DFT results

Ge4Se3S [P-1], Pb on Ge's site, an ordered alloy, on the 2i site with 1 S + 2 Se neighbours at a mean 2.53 Å
functional: HSE06
d_min(Pb–S), q = 0: 2.76 Å
off-center distance of the Pb dopant, charge state 0: 0.27 Å

stibnite Sb2S3 [Pnma], Pb on Sb's site, on the 4c site with 6 S neighbours at a mean 2.84 Å
functional: DD-RSH-CAM
d_min(Pb–S), q = +1: 2.82 Å
off-center distance of the Pb dopant, charge state +1: 0.59 Å
d_min(Pb–S), q = -1: 2.81 Å
off-center distance of the Pb dopant, charge state -1: 0.28 Å